1. monoclinic La2YIn3S6 in C2/m, #12: HSE unit-cell edge length a 7.205 Å, b-axis length 12.47 Å, c lattice constant 7.835 Å, density ρ 4.478 g/cm³, average nearest-neighbour interatomic distance 2.893 Å, ∠(a, c) of the conventional cell 107.8 degrees